First-principles data

formula & system & theory & remark & result \\
\hline
amorphous In-Ga oxide (In:Ga = 1:2) & O atom (bonded to 2 In and 1 Ga; to 3 In and 1 Ga without the defect; 1.53 Å from the defect) at interstitial H (charge +1; as a hydroxyl; nearest metals Ga at 2.3 Å, In at 2.4 Å, In at 2.6 Å, Ga at 2.7 Å and In at 2.9 Å) & r²SCAN & not checked against measurements; a learned potential made the glass; without the cell's charged background, about 0.2 eV higher per unit of positive charge; with the core hole its sign may differ & O 1s XPS binding energy shift (initial-state approximation) referenced to the mean of all O sites in the defect-free film -0.12 eV; initial-state O 1s core-level binding energy shift relative to the same atom in the defect-free structure 0.20 eV \\
aqueous conversion of [WCl2(OH)3(H2O)]⁻ (octahedral, triplet) to [WOCl2(OH)(H2O)]⁻ (trigonal bipyramidal, singlet) & balanced by liquid water & PBE0-D3(BJ)/SMD//B3LYP-D4 with no outer waters & not checked against measurements & standard Gibbs energy difference (products − reactants) at 25 °C 52.2 kJ mol⁻¹ \\
gallium phosphide & Si$_{\mathrm{P}}$, charge 0, spin 1/2, about Cs symmetry, nucleus: P with 4 Ga at 2.36 to 2.39 Å, 3.82 Å from the atom with the most spin, mean of 2 alike & HSE & probably depends on the cell's size; sensitive to the k-mesh & Voronoi atomic spin population ρ 0.052 electrons; integrated s spin density inside the atomic PAW sphere 0.002 electrons; net p-electron spin within the atom's projector augmented-wave sphere 0.033 electrons \\
o-phase Hf$_{0.5}$Zr$_{0.5}$O$_{2}$(100) on an amorphous SiO$_{2}$ layer & O vacancy with added 2 H (charge 0; 0.9 Å into the orthorhombic Hf0.5Zr0.5O2 from the interface; nearest its centre are H at 0.8 Å, H at 0.9 Å and Zr at 1.7 Å) in a stack & PBEsol on HSE06 geometries & atoms' shifts narrowly missed their lab check; one small model of the interface; the alloy is an ordered stand-in & defect-induced initial-state ΔE$_{B}$(Zr 3d) for one atom at a distance of 1.7 Å from the defect center 0.10 eV; defect-induced initial-state ΔE$_{B}$(Hf 4f) for one atom at a distance of 2.4 Å from the defect center 0.20 eV; defect-induced initial-state ΔE$_{B}$(O 1s) for one atom at a distance of 2.5 Å from the defect center 0.16 eV; defect-induced initial-state ΔE$_{B}$(O 1s) for one atom at a distance of 2.6 Å from the defect center 0.05 eV; defect-induced O 1s core-level binding energy shift (initial-state approximation, mean of 2 atoms at 2.8 Å from the defect centre) -0.05 eV; defect-induced initial-state ΔE$_{B}$(Hf 4f) for one atom at a distance of 2.9 Å from the defect center -0.22 eV \\
gas-phase ligand-exchange reaction ScBr$_{3}$ + GeH$_{4}$ → ScHBr$_{2}$ + GeH$_{3}$Br & - & collision-limit rate theory on r2SCAN-D4//ωB97X-D3(BJ) & not checked against measurements; no saddle was found, and the real rate may be far lower & base-10 logarithm of an upper limit to the limiting high-pressure rate constant k$_{∞}$ in cm³ molecule⁻¹ s⁻¹ at 100 °C -30.0; base-10 logarithm of an upper limit to the limiting high-pressure rate constant k$_{∞}$ in cm³ molecule⁻¹ s⁻¹ at 200 °C -25.2; base-10 logarithm of an upper limit to the limiting high-pressure rate constant k$_{∞}$ in cm³ molecule⁻¹ s⁻¹ at 300 °C -22.1; base-10 logarithm of an upper limit to the limiting high-pressure rate constant k$_{∞}$ in cm³ molecule⁻¹ s⁻¹ at 400 °C -19.8 \\
a-SiO$_{2}$ carrying 2.1 trimethylsilyloxy groups and 2.1 OH per square nanometre & F atom (bonded to Mo; one of 6 alike) of intact adsorbed MoF6, coverage 0.69 per nm² & r2SCAN ΔSCF on r2SCAN+rVV10 geometries & its lab check passed, but had no case like this; one small patch, and a learned potential made the glass; the surface is metastable, as it has a lower form; at best metastable, as a reacted form is lower; less sure, as electrons probably drifted into a level that the hole pulls down & F 1s BE (vs. E$_{vac}$ of the adsorbate-free surface, one-point calibration to experiment) 690.89 eV \\
a-GaZnO (Ga:Zn = 1:1) & Ga atom (neighbours O at 1.86, 1.89, 1.91, 1.91 and 2.28 Å; nearest metal Zn at 2.99 Å; 2.0 Å from the defect) at an O vacancy (charge +2; the missing O was bonded to 2 Ga and 1 Zn; nearest metals Zn at 1.8 Å, Ga at 2.0 Å, Ga at 2.4 Å, Ga at 3.0 Å and Zn at 3.2 Å) & r²SCAN & such values missed their lab check; a learned potential made the glass & ⁷¹Ga quadrupole coupling constant (C_Q) -20.8 MHz; asymmetry parameter of the nuclear quadrupole interaction 0.32 \\
W on Ga's site with added H near the interface of amorphous Al2O3 on β-Ga2O3(-201) & 0.3 Å into the β-Ga2O3 from interface 1 & HSE & one site in one model; not checked against measurements & H binding energy at fixed charge state q = +1 (free-atom reference, positive = bound) 2.08 eV; H binding energy at fixed charge state q = 0 (free-atom reference, positive = bound) 2.94 eV; binding energy (positive if bound) relative to a free H atom (Fermi level at the CBM of β-Ga2O3) 2.43 eV \\